{"compound": "cubic InN", "system": "positive charge carriers (holes)", "method": "r²SCAN + SOC", "remark": "The undoped crystal's own electrons and holes change the coefficient by 10 μV/K or more up to 10²⁰ per cm³ at 300 K, up to 10²⁰ at 600 K and up to 10²⁰ at 900 K, and the second set's often at heavier doping and lower temperature too. Those values, of which some even have their sign reversed, hang on the gap, and on giving electrons and holes the same relaxation time. r2SCAN can close a real gap. HSE06 gives these bands a gap of 0.48 eV", "maximum PF/τ at room temperature [×10¹⁰ W/(m K² s)]": 18, "maximum PF/τ at 600 K [×10¹⁰ W/(m K² s)]": 50, "maximum PF/τ at 900 K [×10¹⁰ W/(m K² s)]": 86}
{"compound": "calcium phosphide CaP3", "space_group": "P-1", "system": "positive charge carriers (holes)", "method": "r²SCAN + SOC", "remark": "The undoped crystal's own electrons and holes change the coefficient by 10 μV/K or more up to 10¹⁹ per cm³ at 300 K, up to 10²⁰ at 600 K and up to 10²⁰ at 900 K, and the second set's often at heavier doping and lower temperature too. Those values, of which some even have their sign reversed, hang on the gap, and on giving electrons and holes the same relaxation time. r2SCAN usually makes a gap too narrow. HSE06 gives these bands a gap of 0.33 eV", "maximum PF/τ at room temperature [×10¹⁰ W/(m K² s)]": 5.9, "maximum PF/τ at 600 K [×10¹⁰ W/(m K² s)]": 18, "maximum PF/τ at 900 K [×10¹⁰ W/(m K² s)]": 30}
{"compound": "barium magnesium hydride Ba6Mg7H26", "space_group": "Immm", "system": "positive charge carriers (holes)", "method": "r²SCAN + SOC", "maximum PF/τ at room temperature [×10¹⁰ W/(m K² s)]": 8.5, "maximum PF/τ at 600 K [×10¹⁰ W/(m K² s)]": 12, "maximum PF/τ at 900 K [×10¹⁰ W/(m K² s)]": 13}
{"compound": "Zn2GeSiN4", "space_group": "P21", "system": "electrons in the conduction band", "method": "r²SCAN + SOC", "maximum PF/τ at room temperature [×10¹⁰ W/(m K² s)]": 2.1, "maximum PF/τ at 600 K [×10¹⁰ W/(m K² s)]": 5.9, "maximum PF/τ at 900 K [×10¹⁰ W/(m K² s)]": 10}
{"compound": "Sr2OCN2", "space_group": "R-3m", "system": "positive charge carriers (holes)", "method": "r²SCAN + SOC", "maximum PF/τ at room temperature [×10¹⁰ W/(m K² s)]": 19, "maximum PF/τ at 600 K [×10¹⁰ W/(m K² s)]": 38, "maximum PF/τ at 900 K [×10¹⁰ W/(m K² s)]": 44}
{"compound": "strontium gold arsenide Sr2AuAs", "space_group": "Fm-3m", "system": "positive charge carriers (holes)", "method": "HSE06 + SOC", "maximum PF/τ at room temperature [×10¹⁰ W/(m K² s)]": 24, "maximum PF/τ at 600 K [×10¹⁰ W/(m K² s)]": 73, "maximum PF/τ at 900 K [×10¹⁰ W/(m K² s)]": 130}
{"compound": "intermetallic TbAuSn", "space_group": "P63mc", "system": "positive charge carriers (holes)", "method": "r²SCAN + SOC", "remark": "The undoped crystal's own electrons and holes change the coefficient by 10 μV/K or more up to 10²⁰ per cm³ at 300 K, up to 10²⁰ at 600 K and up to 10²⁰ at 900 K, and the second set's often at heavier doping and lower temperature too. Those values, of which some even have their sign reversed, hang on the overlap, and on giving electrons and holes the same relaxation time. r2SCAN can close a real gap. In the DFT code and without spin-orbit coupling, HSE06 gives these bands no gap", "maximum PF/τ at room temperature [×10¹⁰ W/(m K² s)]": 0.61, "maximum PF/τ at 600 K [×10¹⁰ W/(m K² s)]": 1.4, "maximum PF/τ at 900 K [×10¹⁰ W/(m K² s)]": 3.2}
{"compound": "BaCaMgP2", "space_group": "Cmc21", "system": "electrons", "method": "r²SCAN + SOC", "peak thermoelectric power factor per relaxation time at room temperature for a thermopower magnitude of 100 μV/K or more [×10¹⁰ W/(m K² s)]": 3.7, "peak thermoelectric power factor per relaxation time at 600 K for a thermopower magnitude of 100 μV/K or more [×10¹⁰ W/(m K² s)]": 12, "peak thermoelectric power factor per relaxation time at 900 K for a thermopower magnitude of 100 μV/K or more [×10¹⁰ W/(m K² s)]": 30}
{"compound": "AgAsS", "space_group": "Pnma", "system": "holes", "method": "HSE06 + SOC", "maximum PF/τ at room temperature [×10¹⁰ W/(m K² s)]": 6.4, "maximum PF/τ at 600 K [×10¹⁰ W/(m K² s)]": 20, "maximum PF/τ at 900 K [×10¹⁰ W/(m K² s)]": 36}
{"compound": "Th3P4-type Hf3N4", "system": "electrons in the conduction band", "method": "r²SCAN + SOC", "maximum PF/τ at room temperature [×10¹⁰ W/(m K² s)]": 5.1, "maximum PF/τ at 600 K [×10¹⁰ W/(m K² s)]": 14, "maximum PF/τ at 900 K [×10¹⁰ W/(m K² s)]": 25}
{"compound": "Au2BaSiS4", "space_group": "I222", "system": "positive charge carriers (holes)", "method": "HSE06 + SOC", "maximum PF/τ at room temperature [×10¹⁰ W/(m K² s)]": 3.2, "maximum PF/τ at 600 K [×10¹⁰ W/(m K² s)]": 8.6, "maximum PF/τ at 900 K [×10¹⁰ W/(m K² s)]": 14}
{"compound": "GaSiS3", "space_group": "P-31m", "system": "electrons in the conduction band", "method": "r²SCAN + SOC", "maximum PF/τ at room temperature [×10¹⁰ W/(m K² s)]": 11, "maximum PF/τ at 600 K [×10¹⁰ W/(m K² s)]": 31, "maximum PF/τ at 900 K [×10¹⁰ W/(m K² s)]": 50}